Simulation summary

| compound | space group | system | functional | remark | result |
|---|---|---|---|---|---|
| Pd3Si4 | #12 | - | r²SCAN | - | formation energy per atom -0.28 eV per atom |
| Sr5CaSSe3Te2 | #8 | - | SevenNet-0 (machine-learned potential) | - | average volume per atom 32.3 A^3/atom |
| SrRuO3 | #167 | neutral Ru vacancy (V_Ru), 30-atom host supercell | r²SCAN | - | mean outward relaxation of the nearest neighbours around the defect 0.128 Å; maximum displacement of a host atom from its unrelaxed position 0.249 Å |
| HfSe2 | - | Te substituting for Se in a sheet, 1 in 32 | HSE | - | theoretical max. energy gap near EF 1.315 eV; theoretical HOMO-LUMO gap 1.315 eV |
| Ti2RuNiSb2 | #122 | - | TASK | - | hole conductivity effective mass (directional harmonic mean) 0.647 m_0 |
| TaMnPt2 | #139 | - | GGA-PBEsol | - | net magnetic moment μ 0.68 Bohr magnetons per atom |
| MnNiCo6B4 | Amm2 | - | MACE-MPA-0 (machine-learned potential) | - | formation energy per atom -0.27 eV per atom |
| scheelite HfGeO4 | - | Ti substituting for Hf (Ti_Hf), 1 out of 4 | r²SCAN | - | lattice parameter a 4.815 Å; lattice parameter c 10.47 Å; average nearest-neighbor distance at the 8-coordinate dopant site 2.129 Å; atomic volume change ΔΩ/Ω0 -2.104 % |
| La2Ir3CoSi4 | #115 | - | GGA-PBEsol | - | density of states N(E) averaged over approximately EF ± 0.4 eV 0.515 states/eV per atom |
| Sc2ZrAl6 | #191 | neutral Zr vacancy (V_Zr), 54-atom host supercell | MS-B86bl | - | density of states N(E) averaged over approximately EF ± 0.4 eV 0.374 states/eV per atom |
| V | Im-3m | Pd substituting for V, 1 in 32 | GGA-PBEsol | - | energy of substitution -0.95 eV |
| HgI2 | - | ultrathin sheet | SG4 | - | E_vac − E_CBM 4.32 eV |
| MgNi2O4 | #141 | Ga substituting for Mg (Ga_Mg), 1 out of 4 | LDA | - | theoretical HOMO-LUMO gap 0.000 eV |
| YNiGa2 | Cmcm | (001) surface, 13.1 Å film | PET-OMat-S (machine-learned potential) | - | specific surface energy 1.34 J m-2 |
| Mg2Ru2P(100) surface | #127 | 9.0 Å thick layer | HSE | - | density of states N(E) averaged over approximately EF ± 0.2 eV 0.185 states/eV per atom |
| Ga6AlN7 | #8 | neutral N vacancy (V_N) (site 5 of 7), 28-atom host supercell | HSE | - | theoretical max. energy gap near EF 2.568 eV; theoretical HOMO-LUMO gap 0.000 eV |
| BaSi4O9 | P-6c2 | - | GGA-PBEsol | - | formation energy per atom -2.97 eV per atom |
| SiBi3O7 | P63 | neutral O vacancy (1-fold site), 44-atom cell, from the pure elements | SevenNet-l3i5 (machine-learned potential) | - | ΔEf 1.51 eV |
| tetragonal scheelite BiVO4 | I41/a | (101) surface, 9.3 Å film | LDA | doubtful: it includes the strain energy of another functional's geometry | specific surface energy 0.68 J m-2 |
| TiTaMo4(010) surface | #65 | 9.5 Å thick layer | GGA-PBEsol | - | theoretical energy band gap 0.00 eV |
| Hf3Cu6Ga5 | #12 | neutral Ga vacancy (V_Ga) (8-fold site), 28-atom host supercell | GGA-PBEsol | - | density of states N(E) averaged over approximately EF ± 0.4 eV 0.439 states/eV per atom |
| Co3PtNi3 | #176 | - | MACE-MPA-0 (machine-learned potential) | - | average volume per atom 11.8 A^3/atom |
| CaPt2GaSi | #67 | - | r²SCAN | - | lattice parameter a 5.876 Å; lattice constant b 5.917 Å; lattice parameter c 10.33 Å |
| MgTiZn6 | #123 | Ca substituting for Mg (Ca_Mg), 1 out of 4 | vdW-DF2 | - | density of states N(E) averaged over approximately EF ± 0.4 eV 0.599 states/eV per atom |